Simulation summary

Task: estimate the r2SCAN+rVV10 result for a (20-1)-oriented V₂Se₃ surface in C2/m (outermost layer Se, subsurface Se and Se).
Answer: theoretical energy gap at the surface 0.37 eV